At the PBEsol level, KLiNb2Se4 (P-3m1) (+3% uniaxial strain along [11-20], other dimensions held) shows a computed E_gap of 0.6 eV. According to PBE, LuNbO4 (P2_1) has an avg. NN distance at the Lu site (7 neighbors) of 2.254 Å. According to HSE06, Ge3Si2Sn (Imm2) (-1.2% biaxial strain in the (001) plane) has a computed E_gap of 0.8 eV. According to LDA, GaInO6Y2 (P-6m2) has an average volume per atom of 13 Å^3/atom. At the HSE06@PBE level, AsCl3 (P212121) shows a computed direct band gap of 5.282 eV. At the PBE+U level, FeLiO8Se2 (C2/m) shows an average volume per atom of 13 Å^3/atom. According to LDA, Bi2Na (Fd-3m) has an average volume per atom of 32 Å^3/atom. According to PBE, Li2TiMoO6 (R3) has a hole effective mass mh* harmonically averaged over directions of 2.088 m_e. According to LDA, AlInO3 (R3c) (-1.5% uniaxial strain along [11-20]) (remark: without LO-TO splitting) has a maximum zone-center phonon frequency (no LO-TO splitting) of 701 1/cm. According to HSE06, Cs2F12Zn3Zr (R-3m) (+1.2% biaxial strain in the (0001) plane) has a computed direct band gap of 6.021 eV. At the PBE level, K2NaGaP2 (Ibam) (+3% uniaxial strain along [010], other dimensions held) shows an energy relative to the unstrained structure of 2.273 meV/atom and a uniaxial stress (tension positive) of 0.988 GPa. At the PBE level, LaAlSi (I41md) (on the lattice of LaAlGe) (remark: doubtful) shows an electronic density of states near the Fermi level (within about 0.2 eV) of 0.220 states/eV per atom.